Q: What does rev-vdW-DF2 give for the reaction Ir(cyclo[CCH2CH2CHCHCH2CH2CH])(MeCp)* → Ir(MeCp)* + cyclo[CCH2CH2CHCHCH2CH2CH]* on Ir(111) precovered with 5.0 O per nm² (1.61 nm² cell) (remark: this method puts whole depositions too far uphill)?
A: The reaction energy (each species adsorbed separately) is -0.26 eV.